Computed values

With PBE+D3(BJ), we obtain for a 2D form of arsenic telluride (As2Te3) in C2/m, No. 12 (number of layers: 3) a conduction band minimum below the vacuum level of 4.23 eV.

With DFT (PBEsol), we obtain for the (100) facet of ordered In0.4Al0.6As in I-4m2, No. 119 (8.3 Å thick film) a conduction band minimum below the vacuum level of 4.17 eV.